Ca2Ru7O18 (P-1, no. 2); DFT-r2SCAN; net spin moment: 0.00 Bohr magnetons per atom
SiPN3 (P2_1, no. 4); DFT-r2SCAN; maximum polar LO phonon wavenumber: 1485 1/cm
Hf2Pd2AlSb (I-42d); DFT-r2SCAN; maximum squared thickness-shear coupling factor: 0.7 %; maximum effective transverse piezoelectric coefficient e_31,f: 0.32 C/m²; maximum piezoelectric energy-harvesting figure of merit (FOM): 0.51 GPa
ordered ZnSe0.2S0.8 (I-4m2, no. 119), holes; HSE06+SOC; maximum S²σ/τ at 300 K for abs(S) ≥ 100 μV/K: 9.1 ×10¹⁰ W/(m K² s)
MnV2TeO7 (P-1, no. 2); r²SCAN+U; average on-site IFC (Mn): 142 N/m; average on-site IFC (V): 499 N/m; average on-site IFC (Te): 424 N/m; average on-site IFC (O): 227 N/m
Sr3Y(BO3)3 (R-3, no. 148); DFT-r2SCAN; formation energy from the elements: -3.18 eV per atom
AgGaTeS (Cc); r²SCAN and r²SCAN+rVV10; maximum polar LO phonon wavenumber: 364 1/cm
Mg2GeS4 (Pnma); DFT-r2SCAN; maximum polar LO phonon wavenumber: 452 1/cm
γ-Hf(H2PO4)(PO4)·2H2O; DFT-r2SCAN; refractive index n_z for z-polarised light: 1.547; index of refraction for b-polarized light: 1.556; n (E ∥ a): 1.599
Ti6Al2C (Fm-3m, no. 225); DFT-r2SCAN; lattice vibrational free energy at 50 K: 46 meV per atom; lattice vibrational free energy at 100 K: 44 meV per atom; lattice vibrational free energy at 200 K: 31 meV per atom; lattice vibrational free energy at 298 K: 9 meV per atom; lattice vibrational free energy at 600 K: -99 meV per atom; lattice vibrational free energy at 1000 K: -300 meV per atom
ScRuSbO6 (P42nm); DFT-r2SCAN; u_rms,∥c(O, 298 K): 0.064 Å; rms thermal displacement of O atoms normal to the c axis at 298 K: 0.077 Å
monoclinic K2TeBr6; r²SCAN+rVV10; K-projected mean phonon frequency: 93 1/cm; Te-projected mean phonon frequency: 138 1/cm; Br-projected mean phonon frequency: 89 1/cm
MnPtSnO6 (P4_2nm, no. 102); r²SCAN+U; average on-site IFC (Mn): 399 N/m; average on-site IFC (Pt): 665 N/m; average on-site IFC (Sn): 429 N/m; average on-site IFC (O): 264 N/m
LaYV2O8 (I-4m2, no. 119); DFT-r2SCAN; largest component of the Pockels tensor: 0.74 pm/V; maximum electro-optic figure of merit n³r: 5.26 pm/V; max. EO figure of merit n³r/ε_r (ε_r parallel to the field): 0.38 pm/V
Ruddlesden–Popper Ba3Zr2O7; DFT-r2SCAN; Ba-projected mean phonon frequency: 99 1/cm; Zr-projected mean phonon frequency: 232 1/cm; O-projected mean phonon frequency: 344 1/cm
Ag3ZrF7 (Cm, no. 8), electrons as charge carriers; HSE06+SOC; Seebeck coefficient (1e+18 cm⁻³ doping, 300 K): -447 uV/K; Seebeck coefficient (1e+19 cm⁻³ doping, 300 K): -253 uV/K; Seebeck coefficient (1e+20 cm⁻³ doping, 300 K): -92 uV/K; Seebeck coefficient (1e+21 cm⁻³ doping, 300 K): -22 uV/K